- LiO [Pnma], (001) surface, 9.2 Å film: r²SCAN IP 4.14 eV
- CaCsSbBr$_6$ [P312], (11$\bar{2}$0) surface, 3.7 Å thin film: GGA-PBEsol IP 6.35 eV
- Cd$_3$SSe$_2$ [Cc], (010) surface, 19.1 Å thin film: r2SCAN+D3(BJ)-ATM+SOC IP 5.96 eV
- Cs2ReFBr5 [I4mm], (100) surface, 7.5 Å film: GGA-PBEsol (remark: not the ground state) IP 5.27 eV
- MoWS$_2$Te$_2$, two-dimensional crystal: HSE12s (remark: doubtful) IP 4.79 eV
- CdPb$_2$S$_3$ [Immm], (001) surface, 12.1 Å thin film: LAK IP 4.78 eV
- ZnMg$_2$S$_2$Se [Cmc2$_1$], (110) surface, 18.0 Å thin film: r²SCAN IP 6.64 eV
- Ga2AlB2P5 [Cm], (010) surface, 3.5 Å film: GGA-PBEsol IP 5.63 eV